OH-containing amorphous SiO2 (OH/Si molar ratio 1/6, cell composition Si36O75H6), reaction Si-O + CH3OH → Si-OCH3 + H-O of one molecule with one Si-O bond, reacted configuration for one typical 1.61 Å bond, starting first shell of attacked Si: 4 O, of departing O: 2 Si, starting angle at O 156° | r2SCAN+rVV10 (remark: the glass is a bond-switching model) | distance between the attacked Si and the leaving O 3.23 Å | distance from the molecule-derived O to the attacked Si site 1.62 Å | distance of the transferred hydrogen atom from the molecule's oxygen atom 1.73 Å | O···H distance (leaving atom to transferred atom) 0.98 Å